At the DFT-r2SCAN level, UPdSb (P6₃/mmc) shows a partial DOS of U 6d states at EF per eV and U atom of 0.43, a partial DOS of U 5f states at EF per eV and U atom of 0.53, a partial DOS of Pd 4d states at EF per eV and Pd atom of 0.13, a partial DOS of Sb 5s states at EF per eV and Sb atom of 0.005 and a partial DOS of Sb 5p states at EF per eV and Sb atom of 0.078.

At the DFT-r2SCAN level, CrRh₆In₅ (Cmmm) shows a partial DOS of Cr 3d states at EF per eV and Cr atom of 1.18, a partial DOS of Rh 4d states at EF per eV and Rh atom of 0.44, a partial DOS of In 5s states at EF per eV and In atom of 0.013 and a partial DOS of In 5p states at EF per eV and In atom of 0.13.